Simulation summary

With r²SCAN, we obtain for SrZn4Ga2 [Cmmm] an interband imaginary permittivity ε″ at 3 eV of 15 and an interband imaginary permittivity ε″ at 5 eV of 5.1.
With r²SCAN, we obtain for Ni9InGa2 [P4/mmm] an avg. Bader charge (Ni) of -0.16 e, an avg. Bader charge (In) of 0.55 e and an avg. Bader charge (Ga) of 0.45 e.